Q: What does revPBE give for GeO<sub>6</sub>Ti<sub>2</sub> (space group C222) (remark: doubtful: the cell and its end members may not have kept one structure)?
A: The mixing enthalpy with respect to P6222 TiO<sub>2</sub> and P6222 GeO<sub>2</sub> is -20.81 meV atom⁻¹.